Computed values

compound & method & remark & ρ$_{KG}$(300 K) [μΩ cm] \\
\hline
amorphous Ca68Zr20B7Mg5 & DFT (r2SCAN) & a learned potential made the glass; the alloy has partly unmixed & 117 \\
amorphous Ca$_{64}$Ti$_{26}$La$_{10}$ & DFT (r2SCAN) & a learned potential made the glass; the alloy has partly unmixed & 149 \\